Relaxed structures from a DFT study of the aqueous cleavage of the Al-Sb bond of Al(OH)2(H2O)-SbH2 (a cluster model of AlSb) by HF; 3 further explicit waters

They can include metastable forms and fragments. Learned potentials proposed many of the starting structures.

An intermediate (1 Al, 1 F, 13 H, 6 O and 1 Sb atoms, singlet), relaxed in B3LYP-D4 in a continuum of water:
22
pbc="F F F"
O -0.791 0.913 0.101
Al 0.814 0.164 0.431
O 0.067 -0.96 1.864
O 1.216 1.594 1.746
Sb -2.822 -2.433 0.563
F 2.408 -0.491 0.739
O 1.606 1.282 -0.974
O -0.576 2.075 -2.257
O 0.48 -1.29 -0.883
H -1.557 0.33 0.229
H 0.667 -1.643 2.209
H 1.923 1.428 2.391
H 0.955 1.623 -1.65
H -2.031 -2.573 -0.978
H -3.397 -0.861 0.115
H 1.126 -2.016 -0.872
H 2.379 0.934 -1.446
H 0.465 1.963 2.24
H -0.868 1.628 -1.407
H -0.871 1.49 -2.972
H -0.786 -1.443 1.6
H -0.406 -1.714 -0.79
